Simulation summary

[r²SCAN+rVV10] half-Heusler LuPdBi (F-43m), (100) surface: surface energy γ = 1.28 J m-2
[DFT-r2SCAN] CsPt2P2 (C2/m), (111) surface: surface energy γ = 0.36 J m-2